Calculated properties

Calculations on vanadium mononitride (space group P6₃/mmc) (P = 9 GPa) with GFN1-xTB (tight binding) yield a H − HB1 of 79.78 meV/atom.

Calculations on LiF (space group F-43m) (at 6 GPa) with PBEsol yield a H − HB1 of 101.4 meV/atom.

With MACE-MPA-0 (machine-learned potential), we obtain for lanthanum monoarsenide (space group P6₃/mmc) (P = 1 GPa) a H − HB1 of 103.6 meV/atom.

With PBE, we obtain for WC-type tantalum monocarbide (P = 3 GPa) (remark: doubtful: it includes the strain energy of another functional's geometry) a H − HB1 of 423.7 meV/atom.

With r²SCAN, we obtain for orthorhombic germanium(II) sulfide (P = 2 GPa) (remark: doubtful) a H − HB1 of -94.43 meV/atom.

With PBEsol+D3, we obtain for barium monoselenide (space group P6₃/mmc) (optimized at 0.5 GPa from an initial P63/mmc cell) (remark: doubtful: it includes the strain energy of another functional's geometry) a H − HB1 of 54.17 meV/atom.